{"compound": "CdSiPAs", "space_group": "No. 24", "method": "r2SCAN meta-GGA", "ΔEf [eV/atom]": -0.24}
{"compound": "Mg4Zr4ZnCd", "space_group": "Cmmm", "method": "HSE06 hybrid DFT", "ΔEf [eV/atom]": -0.04}
{"compound": "Hf3Se", "space_group": "Cmcm", "method": "HSE06 hybrid DFT", "remark": "doubtful: it includes the strain energy of another functional's geometry", "ΔEf [eV/atom]": -0.64}
{"compound": "ordered Hf₀.₃₇₅Zr₀.₆₂₅N", "space_group": "No. 156", "method": "r2SCAN meta-GGA", "ΔEf [eV/atom]": -1.89}
{"compound": "Ti₂WCu", "space_group": "No. 123", "method": "r2SCAN+SOC", "ΔEf [eV/atom]": -0.05}
{"compound": "ScRu₂CoGa₄", "space_group": "No. 166", "method": "r2SCAN+rVV10", "remark": "doubtful: it includes the strain energy of another functional's geometry", "ΔEf [eV/atom]": -0.39}
{"compound": "PdNiCuIn₂", "space_group": "No. 156", "method": "mBEEF", "remark": "doubtful: it includes the strain energy of another functional's geometry", "ΔEf [eV/atom]": -0.21}
{"compound": "FeCu2Al4", "space_group": "I4/mmm", "method": "HSE06 hybrid DFT", "ΔEf [eV/atom]": -0.06}